First-principles data

SrCo2O4 (space group Ama2), transition: Néel by r²SCAN+U fit to orders => Curie-Weiss temperature by the fit to orders -1124 K, magnon bandwidth by the fit to orders 134 meV, magnon speed by the fit to orders 39.0 km/s
Li3CuSiSe4 (space group P-43m) by HSE06 => calculated band gap 0.2 eV
Na(ClO4)He4 (space group P-42m) by PBE0 => magnetic moment 0.0 μB per atom
Li2Cu2Co5O10 (space group P-3m1), compare: mixture by PBE against the same mixture => energy in PBE above the mixture of its competing phases 23 meV per atom